Computed values

gaseous CI (name: iodomethylidyne radical) was studied in binary-encounter-Bethe (BEB) theory on G0W0 levels//ωB97X-D3(BJ) (remark: not checked against measurements), where its total electron-impact ionization cross section at 10 eV equals 0.108 Å², its total electron-impact ionization cross section at 12 eV equals 0.509 Å², its total electron-impact ionization cross section at 15 eV equals 1.86 Å², its total electron-impact ionization cross section at 20 eV equals 3.67 Å², its total electron-impact ionization cross section at 30 eV equals 5.85 Å² and its total electron-impact ionization cross section at 50 eV equals 7.19 Å². the gas-phase dissociative ionization e⁻ + 4-MeOC6H4NH2 → C6H6NO⁺ (SMILES Nc1ccc([O])cc1) + CH3 + 2 e⁻ (parent molecule: 4-methoxyaniline) was studied in CCSD(T)//ωB97X-D3(BJ), where its thermochemical threshold energy at 0 K equals 9.39 eV. Within PW6B95-D3(BJ)//ωB97X-D3(BJ), an intermediate of the gas-phase ligand exchange MoCp2Cl2 + SiH3N(CH3)2 → Mo(N(CH3)2)Cp2Cl + SiH3Cl (S = 0, reacting bonds present: only the original Si-N and the newly formed Mo-N) (remark: not checked against measurements) is found to have an enthalpy at 298 K relative to the separated reactants of 62.2 kJ/mol. Within r2SCAN+rVV10, α-In2Se3-type monolayer In2Se2Te (Se-In-Te-In-Se, bottom to top) (initialized polar with the tetrahedrally coordinated metal underneath the octahedrally coordinated one, then relaxed) (remark: not checked against measurements; another form is lower than the polar one) is found to have a thickness between its outer atomic planes of 7.08 Å, a height of the middle anion above the metals' mean of 0.417 Å, an out-of-plane 2D polarization (positive upward) of -10.20 pC/m and an electrostatic potential step (vacuum above minus below) of -1.152 V. The reaction Si-O + CH3OH → Si-OCH3 + H-O of one molecule with one Si-O bond in amorphous SiOCN with 11% H (modelled as Si40O40N18C10H14) (at one 1.64 Å bond picked as typical, with the attacked Si bonded to 2 O and 2 C, and the leaving O to 2 Si at an angle of 120° to the bond) was studied in r2SCAN on r2SCAN+rVV10 geometries (remark: the same calculation in r2SCAN+rVV10 missed its lab check on reaction energies; the glass is a bond-switching model; other bonds change too; the attacked bond doesn't fully break), where its reaction energy (from the free gas and the empty glass, negative if favourable) equals 1.89 eV. A surface Ti atom (bonded to 7 Si, and to O of the adsorbate; 0.1 Å below the adsorbate-free surface's top heavy atom) beside reacted W(CO)6 (split into C6O5W (on Si and Ti) and O (on Si and Ti)) on pristine (001) facet of C54-type TiSi2 (adsorbed at an areal density of 0.64/nm²) was studied in RPBE ΔSCF on r2SCAN+rVV10 geometries (remark: its lab check passed, but had no case like this; the thin slab distorts; the surface is metastable, as it has a lower form; its calibration, in a metal, may not carry over; other products may be lower), where its core-level Ti 2p3/2 binding energy (from the Fermi level, calibrated to one measured line) equals 453.84 eV. Within HSE06, W on Ga's site with added H near the interface of amorphous Al2O3 on β-Ga2O3(-201) (β-Ga2O3, d = 0.3 Å from interface 1) (remark: one site in one model) is found to have a net spin moment (charge state 0) of 2 μB and a largest Hirshfeld spin of one atom, on W (charge state 0) of 1.52 μB. An In atom (bonded to 5 O at 2.07 to 2.35 Å) in amorphous In-Zn-O with In:Zn = 1:2 (no defects, quench #4) was studied in HSE06 on r2SCAN geometries (remark: such values missed their lab check, which had only other elements; a learned potential made the glass), where its quadrupole coupling C_Q of ¹¹⁵In equals 239 MHz. Substitutional Cr on the Ga site (Cr(Ga)) in hexagonal gallium(III) nitride (charge state 0, 3 unpaired spins, defect concentration 1e20 cm⁻³, isotropic average) was studied in r2SCAN + T-matrix and Boltzmann transport (remark: this method missed its lab check; leaves out scattering by the defect's spin or reorientation), where its lattice thermal conductivity at 200 K equals 172 W/(m K), its lattice thermal conductivity at 400 K equals 103 W/(m K) and its lattice thermal conductivity at 600 K equals 73.9 W/(m K). (CH3)2NNH2(ads) → CH3N(CH2)NH2(ads) + H(ads) on Mo(110) at a CO precoverage of 10.7 nm⁻² (slab cell with a surface area of 1.12 nm²) was studied in harmonic transition-state theory on rev-vdW-DF2 (remark: this method missed its lab check on clean surfaces' barriers; the barrier may be too high, as the path starts above the reactants' lowest state; any barrier to entering the layer is left out; may be too fast, as any rise to the separated fragments isn't counted; further bonds break past the saddle), where its log10 of the reaction probability per collision from the gas (300 °C, if the layer doesn't block it) equals -4.5. The reaction Si-O + H2 → Si-H + H-O of one molecule with one Si-O bond in La2Si2O7 in non-crystalline form (at one 1.64 Å bond picked for a low product, with the attacked Si bonded to 4 O, and the leaving O to 1 Si and 2 La at angles of 96° and 108° to the bond, at the transition state) was studied in r2SCAN+rVV10 (remark: a learned potential made the glass; other bonds change too; the highest of 3 saddles; a higher saddle may lie on the way), where its imaginary wavenumber with the rest of the glass held still equals 490 cm-1, its distance from the attacked Si to the leaving O equals 1.65 Å, its distance from the attacked Si to the molecule's attacking H equals 2.93 Å, its distance from the molecule's attacking H to the transferred H equals 1.11 Å and its distance from the leaving O to the transferred H equals 1.16 Å. Within PBE0-D3(BJ)/SMD//B3LYP-D4, hydrolytic cleavage of the Si-C linkage of Si(OH)3-C2H5 by H3O⁺(aq) (cluster model, low-k film as deposited or plasma-treated) (3 additional explicit water molecules, 1 M etchant, dissociative pathway) (remark: this method missed its lab check; probably too high, as the hydronium must stay beside the bond) is found to have a Gibbs energy barrier at 25 °C (largest rise from the reactants or any minimum reached first) of 161.9 kJ/mol and a log10 of the Eyring rate per bond in s⁻¹ (25 °C, 1 mol/L of etchant) of -15.6. the reaction Ir(cod)(Cp)* → Ir(cyclo[CCH2CH2CHCHCH2CH2CH])(Cp)* + H* on Ir(111) precovered with 1.2 (Cp) per nm² (1.61 nm² cell, cod: 1,5-cyclooctadiene) was studied in harmonic transition-state theory on optB88-vdW//rev-vdW-DF2 (remark: the same calculation in rev-vdW-DF2 missed its lab check on clean surfaces' barriers; may be too fast, as any rise to the separated fragments isn't counted), where its log10 of the forward rate constant in s⁻¹ (200 °C) equals 5.8, its log10 of the forward rate constant in s⁻¹ (300 °C) equals 7.0 and its log10 of the forward rate constant in s⁻¹ (400 °C) equals 7.9. a-Sn-Zn-O (Sn:Zn = 1:1) containing an H_i defect (mean value over the sites) was studied in r2SCAN (remark: a learned potential made the glass; not checked against measurements; some of its traps are shallow in r2SCAN, and may ionise in a larger cell), where its energy as a hydroxyl beside two trapped electrons less that as a hydride (charge -1) equals -0.74 eV. C substituting for Si at the metastable form of the coincidence interface of Si-terminated NiSi2(111) with N-terminated TiN(111) (substitutional solute on the Si sublattice at 0.6 Å from the interfacial plane, 0.88 nm² per solute, 7:12 supercell matching, rotation 10.9°, in-plane strain in TiN of -2.8% and -2.8%) was studied in r2SCAN (remark: not checked against measurements; an idealized interface, with no sites tried inside the TiN; the clean interface may be only metastable; the solute relaxes over 1 Å off that site), where its segregation energy from its most stable form, off the lattice sites beside an empty Si site, in bulk NiSi2 (negative if bound) equals -1.07 eV. the reaction Ru(cymene)(tmm)* + O* → Ru(cyclo[C(CH(CH3)2)CHCHC(CH2)CHCH])(tmm)* + OH* on Ru(0001) precovered with 7.5 O per nm² (1.59 nm² cell, cymene: p-cymene, tmm: trimethylenemethane) was studied in optB88-vdW//rev-vdW-DF2 (remark: the same calculation in rev-vdW-DF2 missed its lab check on clean surfaces' barriers; the clean surface's cell may differ in width), where its energy of the transition state less that on the clean surface, both relative to the gas equals 0.80 eV.